- alpha-AlF3 (01-12), 5-fold coordinated site, reaction Al(acnac)2* + F* + Hacnac(g) → Al(acnac)3* + HF(g) (acnac = 4-iminopent-2-en-2-olate) at a top Al atom (originally bonded to 5 F), 1.92 nm² supercell: rev-vdW-DF2//r²SCAN+rVV10 (remark: not checked against measurements; a state may be metastable) reaction energy of the ligand's uptake 1.24 eV